RPBE gives Zn diffusion in bulk Ru (remark: the same calculation in r2SCAN missed its lab check) a migration energy of the substitutional zinc–ruthenium vacancy complex of 2.02 eV.